Calculated properties

ReSi2O3(PO4)3 [P-1] / r2SCAN+rVV10 / max. Brillouin FOM (n⁷p²/ρv) 190.2 10⁻⁹ m² s/kg / dn_avg/dP 11.55 10⁻³ per GPa / maximum stress-optic coefficient 6.6 per TPa / maximum M2 (longitudinal acoustic mode) 7.70 10⁻¹⁵ s³/kg
Cs2AlH5 [I4mm] / r2SCAN / mass density 3.03 g/cm³ / energy above the convex hull of competing phases 13 meV per atom / cohesive energy of the solid 2.39 eV per atom
PbGeTeO6 [P312, no. 149] / HSE06 / calculated band-gap energy 3.67 eV
ScOBr [P4/nmm, no. 129] / r2SCAN / magnetic moment per atom 0.00 Bohr magnetons per atom